Simulation summary

rev-vdW-DF2 gives PdAl2Se4 in P-42m (remark: doubtful: it includes the strain energy of another functional's geometry) a formation energy of -0.56 eV/atom.
HSE06 gives MnAlTe in F-43m (remark: not the ground state) a formation energy of 0.33 eV/atom.
MS2 gives CuAu-ordered CuAlSe2 in P-4m2 (remark: doubtful: it includes the strain energy of another functional's geometry) a formation energy of -0.56 eV/atom.
RPA@r2SCAN predicts that TiV2SiC4 in P3m1 has a formation energy of 0.05 eV/atom.
LDA predicts that HfTaGa in Ima2 has a formation energy of -0.38 eV/atom.
HSE06 predicts that PbGe5Si2 in P3m1 (remark: doubtful: it includes the strain energy of another functional's geometry) has a formation energy of 0.15 eV/atom.
LAK gives Ga₃AlN₃P in P3m1 (remark: doubtful: it includes the strain energy of another functional's geometry) a formation energy of -0.55 eV/atom.
LDA predicts that Ca₆TiO₈ in Fm3̄m (remark: doubtful: it includes the strain energy of another functional's geometry) has a formation energy of -3.37 eV/atom.
r2SCAN predicts that YScCu₂O₂Te₂ in P4mm has a formation energy of -1.93 eV/atom.
MS2 gives Ca₂AuBi in Fm3̄m a formation energy of -0.80 eV/atom.
OFR2 predicts that SrMgAg2Zn2 in P-3m1 has a formation energy of -0.22 eV/atom.
r2SCAN gives Eu2Cu2SiGe in P-6m2 a formation energy of -0.53 eV/atom.
HSE06 gives Al₃BP₃As in Pmm2 a formation energy of -0.44 eV/atom.
LDA predicts that HgGaSTe in P3̄m1 has a formation energy of -0.31 eV/atom.
MACE-MPA-0 (machine-learned potential) predicts that YCuSeTe in R3̄m (remark: doubtful: it relaxed to a cell whose proportions differ from the given one's by over 8%) has a formation energy of -1.10 eV/atom.
r2SCAN gives Cs₂InBiI₆ in R3̄ a formation energy of -1.21 eV/atom.